Crystal & Space group & System & Functional & Remark & ZPL energy for electron capture by the +2 charge state [eV] & Franck–Condon shift for electron capture at charge +2 [eV] & ⟨ħω⟩ (e⁻ capture, initial q = +2) [meV] & Lower-bound estimate of the Huang–Rhys parameter S for electron trapping in charge state +2 & Configuration-coordinate crossing-point barrier for electron capture by the +2 charge state [eV] & Free-to-bound emission peak (radiative electron capture, initial q = +2) [eV] \\
\hline
ordered Cd$_{0.5}$Zn$_{0.5}$Te & P3m1, no. 156 & Cd$_{i}$ center & r2SCAN+rVV10 with HSE06 band edges & further charges may be stable & 0.87 & 0.15 & 16 & 9.6 & 0.87 & 0.72 \\